Calculated properties

compound & space group & case & method & remark & result \\
\hline
monoclinic HfO2 & - & point defect Cu(Hf), charge 0, spin 1/2, about C1 symmetry, nucleus: Cu with 4 O at 1.81 to 1.89 Å, part of the defect, 3.06 Å from the atom with the most spin & HSE & not checked against measurements; a lower, rearranged state exists & e²Qq/h for ⁶³Cu 101 MHz; ηQ 0.17 \\
OZn & - & Cu(Zn)–V(Zn) complex, charge +1, spin 2, about C1 symmetry, nucleus: Cu with 4 O at 1.82 to 1.94 Å, part of the defect and with the most spin & HSE & not checked against measurements; the ground state is unsure; sensitive to the k-mesh; rough, as it's sensitive to the k-mesh & e²Qq/h for ⁶³Cu 63.7 MHz; ηQ 0.72 \\
anatase TiO2 & I41/amd & Cu on Ti's site, charge -2, spin 1/2, about C2v symmetry, nucleus: Cu with 6 O at 1.95 to 2.32 Å, part of the defect and with the most spin & DD-PBE0 on HSE06 geometries & not checked against measurements & e²Qq/h for ⁶³Cu 116 MHz \\
wurtzite GaN & P63mc & Cu on Ga's site, charge 0, spin 1, about Cs symmetry, nucleus: Cu with 4 N at 1.96 to 1.99 Å, part of the defect and with the most spin & DD-PBE0 on HSE06 geometries & not checked against measurements & e²Qq/h for ⁶³Cu -64.7 MHz \\